Computed values

Crystal & Symmetry & System & Method & Remark & Highest optical phonon frequency at Γ [1/cm] \\
\hline
SnHf$_2$Se$_6$ & P$\bar{3}$m1 & +1.5% biaxial strain in the (0001) plane & r2SCAN+D3(BJ) & without LO-TO splitting & 258 \\